Computed values

RbAlP [C2/m]
functional: HLE17
mean electron effective mass: 0.50 m_e

Hf2BiScBa2O9 [Cmmm]
functional: DFT (PBEsol)
mean electron effective mass: 0.65 m_e

CS2 [P42/mnm]
functional: r²SCAN+D3(BJ)
remark: doubtful
mean electron effective mass: 1.51 m_e

Kr [Fm-3m], at 6 GPa
functional: revTPSS
mean electron effective mass: 0.36 m_e
experiment: Kr (solid, Fm-3m) at ambient pressure: electron mass 0.5 m_e (from Wannier series of methyl iodide impurity, impurity absorption spectra)

intermetallic CsAu [Pm-3m], at 4 GPa
functional: DFT (PBEsol)
mean electron effective mass: 0.16 m_e

chalcopyrite GaAgS2
functional: DFT (PBEsol)
mean electron effective mass: 0.13 m_e

AuBa2O2I [R-3m]
functional: LAK
mean electron effective mass: 0.61 m_e

LiLa2AgO2Se2 [P-4m2]
functional: DFT (PBEsol)
mean electron effective mass: 0.29 m_e